Calculated properties

Ta2Co3Ga (P6_3/mmc) | r2SCAN | mean Bader atomic volume of tantalum 15.3 Å3 | mean Bader atomic volume of cobalt 12.4 Å3 | mean Bader atomic volume of gallium 13.7 Å3
Ba12P6N (R-3) | r2SCAN+rVV10 | mean Bader atomic volume of barium 33.7 Å3 | mean Bader atomic volume of phosphorus 46.7 Å3 | mean Bader atomic volume of nitrogen 24.1 Å3
C28H36O2S4Si2 (P-1) | r2SCAN+rVV10 | mean Bader atomic volume of hydrogen 7.1 Å3 | mean Bader atomic volume of silicon 4.6 Å3 | mean Bader atomic volume of carbon 10.5 Å3 | mean Bader atomic volume of oxygen 18.4 Å3 | mean Bader atomic volume of sulfur 25.6 Å3
Mg3Zr2Ti2 (Cmmm) | r2SCAN | mean Bader atomic volume of magnesium 18.2 Å3 | mean Bader atomic volume of zirconium 28.0 Å3 | mean Bader atomic volume of titanium 19.7 Å3